First-principles data

PET-MAD-S 1.6 (machine-learned potential) gives GaInSeTe (P3m1) a ΔE_f of -0.3 eV/atom.